Compound & System & Theory & Remark & log10 uptake rate on Mo(110) minus log10 uptake rate on SiO2 at 150 °C \\
\hline
bare Mo(110) surface relative to amorphous SiO2 with 4.1 OH nm⁻² & initial uptake of tricarbonyl(cycloheptatriene)molybdenum after the inhibitor ethanol (100 Pa; a layer with a one-molecule gap in each cell wherever it stays), precursor pressure at the surface 10 Pa & transition-state theory on r²SCAN+rVV10 (no better than guessing on published processes) & this method missed its lab check on sticking probabilities; first steps on ideal surfaces, not a film's selectivity; one patch of a glass that a learned potential made; the slab has a lower form; this approach missed its lab check on selectivity; uptake on Mo(110) is rough; uptake on SiO2 may be too low & -7.3 \\